Formula, Symmetry, System, Method, Remark, Result
MnPdS₃Se, Cm, -0.8% uniaxial strain along [010], r²SCAN+rVV10, -, longest Pd–X distance (X = first-shell neighbor) 2.498 Å; avg. transverse strain εT 0.475 %
As₂Ga₃In₂Sb₃, R3m, -0.8% biaxial strain in the (0001) plane, GAM, -, strain energy Es 1.329 meV per atom; half-trace of the in-plane stress tensor (compression negative) -0.740 GPa
Co₂FeNi₄Pt, Pmmm, -, r²SCAN, -, electronic DOS in a window of about ±0.2 eV centered on the Fermi energy 0.712 states/eV per atom; DOS spin polarization near EF -56.81 %; Voigt–Reuss–Hill shear modulus 87.06 GPa; polycrystalline Young's modulus (Hill) 229.9 GPa; largest local spin magnetic moment μ_spin 3.051 Bohr magnetons; ν_VRH 0.321
Ag₅Si₃, C2/m, -, HSE03, -, calculated E_gap 0.00 eV
ZrSe2O6, P-3m1, -1.5% biaxial strain in the (0001) plane, HSE06+D3, doubtful: it relaxed to a cell whose proportions differ from the given one's by over 8%, calculated E_gap 5.62 eV
AsC₂Mn₄Si, P-6m2, -, PET-OMat-S (machine-learned potential), not the ground state, Voigt–Reuss–Hill shear modulus 26.94 GPa; polycrystalline Young's modulus (Hill) 76.18 GPa; second-order elastic constant C11 220.3 GPa; second-order elastic constant C12 105.3 GPa; second-order elastic constant C13 112.1 GPa; second-order elastic constant C33 231.3 GPa
GaMnRh₂, I4/mmm, -, r²SCAN, -, magnetic moment 1.10 Bohr magnetons per atom
Ag₃As₂La, P-3m1, -, GGA-PBEsol, -, second-order elastic constant C44 28.29 GPa; ν_VRH 0.362; longitudinal wave velocity of the polycrystalline aggregate 3.889 km/s; transverse sound velocity vt of the polycrystalline aggregate 1.806 km/s; Debye temperature ΘD from the average sound velocity 222.8 K